Calculations on Ca in Im3̄m, cubic with Meep, on r2SCAN yield a wire-grid PER at 365 nm of -0.5 dB and a 365 nm transmittance as a wire-grid polarizer of 28 %.
Calculations on the calcium copper arsenide CaCu₄As₃ in P4/mmm, tetragonal with Meep, on r2SCAN yield a wire-grid PER at 365 nm of 28.0 dB and a 365 nm transmittance as a wire-grid polarizer of 65 %.